DFT results

## tetragonal NbRh2Cu (P4/mmm, tetragonal)
HSE06 results
density of states within about 0.2 eV of the Fermi level: 0.171 states/eV per atom
mean Fermi velocity: 6.196 10⁵ m/s
shear modulus (Hill average): 109.5 GPa
Young's modulus (Hill average): 285.3 GPa
elastic constant C11: 350.4 GPa
elastic constant C12: 156.6 GPa

## HfIr2Ga (I4/mmm), -0.8% biaxial strain in the (001) plane
PBEsol results
theoretical band gap: 0.00 eV

## PbSnSSe (R3m), +2.4% biaxial strain in the (0001) plane, other dimensions held
r2SCAN results
remark: doubtful: the cells may differ in a second way, such as a distortion that only some of them made, so their differences needn't come from the stated change; without LO-TO splitting
top optical phonon: 217 cm⁻¹

## orthorhombic RbKCsTiOF5 (Imm2, orthorhombic)
HSE06 results
density: 3.220 g/cm³
mean distance to the nearest neighbour: 2.178 Å
lattice constant a: 5.998 Å
lattice constant b: 7.396 Å
lattice constant c: 9.678 Å
mean distance from the Cs site to its 6 nearest neighbours: 2.890 Å

## trigonal TiZrSeTe3 (P3m1, trigonal), in the TiMoSeTe3 lattice
MS1 results
density of states within about 0.2 eV of the Fermi level: 0.445 states/eV per atom

## cuprite copper(I) oxide, +3% uniaxial deformation along [110], cell otherwise fixed
MS0 results
energy relative to the unstrained cell: 3.948 meV/atom
uniaxial stress, positive in tension: 4.709 GPa

## cubic HfTaNbAu (F-43m, cubic)
PBEsol results
elastic constant C44: 86.28 GPa
Drude plasma energy (mean over directions): 4.416 eV
resistivity times mean free path, ρλ (mean over directions): 10.18 10⁻¹⁶ Ω m²
Poisson's ratio (Hill average): 0.346
longitudinal speed of sound in a polycrystal: 4.197 km/s
transverse speed of sound in a polycrystal: 2.034 km/s

## tetragonal CaPd2As4 (I4/mmm, tetragonal)
optB86b-vdW results
density of states within about 0.4 eV of the Fermi level: 0.377 states/eV per atom